Calculated properties

TiSiO4 (C2) by GGA-PBE (remark: doubtful) -> average distance from the Ti site to its 4 nearest neighbors 1.813 Å
MgHg3Ti2Se8 (#5) by GGA-PBE -> average distance from the Ti site to its 4 nearest neighbors 2.421 Å
TiSi2O6 (#21) by GGA-PBE (remark: doubtful) -> average distance from the Ti site to its 4 nearest neighbors 1.815 Å
Ti3Si3N8 (Pm) by GGA-PBEsol -> average distance from the Ti site to its 4 nearest neighbors 1.904 Å